Computed values

Si(100)-(2×1), with one NH2 and one H on each dimer, and every NH2 on the same side of the row, band of the scissor of NH2 bonded to Hf and Si (one mode per cell) at the reacting site after the step N-H* + HfCl4 → N-HfCl3* + HCl, 1.2 nm² cell by r2SCAN+rVV10 (remark: not checked against measurements; this method's intensities are noisy on Si and Ge, and weak ones by twofold or more; the product may have lower forms) → infrared intensity (per cell, field normal to the surface) 1.8 km/mol
bare α-quartz SiO2(0001), closed by siloxane bridges, band of the rock of CH3 bonded to N (mixed with the rock of CH3 bonded to C; rock of CH2 bonded to C and N; the higher in wavenumber of 2 such; 5 modes per cell) at the reacting site after the step Hf(NEtMe)4 → Hf(NEtMe)3* + NEtMe*, supercell cross-section 1.4 nm² by r2SCAN+rVV10 (remark: not checked against measurements; the product may have lower forms) → infrared intensity (per cell, field normal to the surface) 9.5 km/mol